Computed values

crystal & case & method & remark & result \\
\hline
the reaction Mo((CH3)3CN)2(CH3)Cl* + H* → Mo((CH3)3CN)2Cl* + CH4* on Mo(110) & - & harmonic transition-state theory on RPBE//rev-vdW-DF2 & a ligand is bound by another atom than usual; further bonds break past the saddle & log₁₀(k1/s⁻¹), forward step, per site with θ = 1 for each adsorbed reactant, T = 200 °C 2.2; log₁₀(k1/s⁻¹), forward step, per site with θ = 1 for each adsorbed reactant, T = 300 °C 4.1; log₁₀(k1/s⁻¹), forward step, per site with θ = 1 for each adsorbed reactant, T = 400 °C 5.4 \\
reaction Ru(acac)2(CO)* → Ru(acac)(CO)* + acac* on Ru(0001) & acac: acetylacetonate & harmonic transition-state theory on optB88-vdW//rev-vdW-DF2 & the same calculation in rev-vdW-DF2 missed its lab check on barriers & decadic logarithm of the forward rate coefficient in s⁻¹ at 200 °C 8.1; decadic logarithm of the forward rate coefficient in s⁻¹ at 300 °C 9.0; decadic logarithm of the forward rate coefficient in s⁻¹ at 400 °C 9.5; log10 of the reverse rate constant in s⁻¹ at 300 °C, per site at unit coverages 7.2 \\
Al(C2H5)Br* dissociation to Al(C2H5)* + Br* on the Al3Sc(111) surface exposing both Al and Sc & - & harmonic transition-state theory on optB88-vdW//rev-vdW-DF2 & the same calculation in rev-vdW-DF2 missed its lab check on barriers & decadic logarithm of the forward rate coefficient in s⁻¹ at 200 °C 11.4; decadic logarithm of the forward rate coefficient in s⁻¹ at 300 °C 11.6; decadic logarithm of the forward rate coefficient in s⁻¹ at 400 °C 11.8; log10 of the reverse rate constant in s⁻¹ at 300 °C, per site at unit coverages 11.3 \\
C2H5* → C2H4* + H* step on the Ni-terminated δ-Ni2Si(100) slab (axes b < a < c) & - & harmonic transition-state theory on RPBE//rev-vdW-DF2 & - & decadic logarithm of the forward rate coefficient in s⁻¹ at 200 °C 11.6; decadic logarithm of the forward rate coefficient in s⁻¹ at 300 °C 11.9; decadic logarithm of the forward rate coefficient in s⁻¹ at 400 °C 12.1; log10 of the reverse rate constant in s⁻¹ at 300 °C, per site at unit coverages 8.8 \\
reaction vtms* → Si(CH3)2(CHCH2)* + CH3* on Cu(111) & vtms: vinyltrimethylsilane, SiC5H12 & harmonic transition-state theory on rev-vdW-DF2 & this method missed its lab check on barriers & decadic logarithm of the forward rate coefficient in s⁻¹ at 200 °C -2.9; decadic logarithm of the forward rate coefficient in s⁻¹ at 300 °C -0.3; decadic logarithm of the forward rate coefficient in s⁻¹ at 400 °C 1.5; log10 of the reverse rate constant in s⁻¹ at 300 °C, per site at unit coverages 2.6; common logarithm of the reaction probability per molecule striking the surface from the gas at 300 °C -12.8 \\
the reaction Nb(cyclo[CCHCHCHCH])* → Nb* + cyclo[CCHCHCHCH]* on Si-terminated NbSi2(10-12) & - & harmonic transition-state theory on optB88-vdW//rev-vdW-DF2 & the same calculation in rev-vdW-DF2 missed its lab check on barriers; the surface itself rearranges; a much lower path may exist; DFT didn't follow the whole path; the saddle is mainly another motion than the bond's breaking & decadic logarithm of the forward rate coefficient in s⁻¹ at 200 °C -15.5; decadic logarithm of the forward rate coefficient in s⁻¹ at 300 °C -10.5; decadic logarithm of the forward rate coefficient in s⁻¹ at 400 °C -7.0; log10 of the reverse rate constant in s⁻¹ at 300 °C, per site at unit coverages 2.6 \\
H-transfer step from adsorbed CH3NH to the Ir(111) surface, CH3NH* → CH3N* + H* & - & harmonic transition-state theory on RPBE//rev-vdW-DF2 & - & decadic logarithm of the forward rate coefficient in s⁻¹ at 200 °C 4.5; decadic logarithm of the forward rate coefficient in s⁻¹ at 300 °C 6.0; decadic logarithm of the forward rate coefficient in s⁻¹ at 400 °C 7.1; log10 of the reverse rate constant in s⁻¹ at 300 °C, per site at unit coverages 1.1 \\
HCO* dissociation to CO* + H* on the CoSi2(110) surface exposing both Co and Si & - & harmonic transition-state theory on optB88-vdW//rev-vdW-DF2 & the same calculation in rev-vdW-DF2 missed its lab check on barriers; the saddle is mainly another motion than the bond's breaking & decadic logarithm of the forward rate coefficient in s⁻¹ at 200 °C 5.7; decadic logarithm of the forward rate coefficient in s⁻¹ at 300 °C 7.2; decadic logarithm of the forward rate coefficient in s⁻¹ at 400 °C 8.2; log10 of the reverse rate constant in s⁻¹ at 300 °C, per site at unit coverages 1.4 \\
SiH3I* → SiH2I* + H* on the Si-terminated Mo3Si(110) surface & - & harmonic transition-state theory on rev-vdW-DF2 & this method missed its lab check on barriers; it probably has a faster way to split & decadic logarithm of the forward rate coefficient in s⁻¹ at 200 °C 10.5; decadic logarithm of the forward rate coefficient in s⁻¹ at 300 °C 11.1; decadic logarithm of the forward rate coefficient in s⁻¹ at 400 °C 11.5; common logarithm of the reaction probability per molecule striking the surface from the gas at 300 °C 0.0 \\
bond-breaking step Si2H6* → SiH3SiH2* + H* on silicon-precovered rhodium (111), 9.9 Si nm⁻² & surface cell area 1.01 nm² & harmonic transition-state theory on RPBE//rev-vdW-DF2 & the reactant is unbound in this method, so this means little & decadic logarithm of the forward rate coefficient in s⁻¹ at 200 °C 9.8; decadic logarithm of the forward rate coefficient in s⁻¹ at 300 °C 10.1; decadic logarithm of the forward rate coefficient in s⁻¹ at 400 °C 10.3 \\
the reaction SiF4* → SiF3* + F* on Mo/Si-terminated tetragonal MoSi2(110) & - & harmonic transition-state theory on r2SCAN+rVV10//rev-vdW-DF2 & the same calculation in rev-vdW-DF2 missed its lab check on barriers; DFT didn't follow the whole path & decadic logarithm of the forward rate coefficient in s⁻¹ at 200 °C 6.1; decadic logarithm of the forward rate coefficient in s⁻¹ at 300 °C 7.1; decadic logarithm of the forward rate coefficient in s⁻¹ at 400 °C 7.9; log10 of the reverse rate constant in s⁻¹ at 300 °C, per site at unit coverages 4.3; common logarithm of the reaction probability per molecule striking the surface from the gas at 300 °C -4.8 \\
CH3CHCH* dissociation to CH2CHCH* + H* on the TiN(100) surface exposing both N and Ti & - & harmonic transition-state theory on r2SCAN+rVV10//rev-vdW-DF2 & the same calculation in rev-vdW-DF2 missed its lab check on barriers & decadic logarithm of the forward rate coefficient in s⁻¹ at 200 °C -0.8; decadic logarithm of the forward rate coefficient in s⁻¹ at 300 °C 1.4; decadic logarithm of the forward rate coefficient in s⁻¹ at 400 °C 2.9; log10 of the reverse rate constant in s⁻¹ at 300 °C, per site at unit coverages 7.4 \\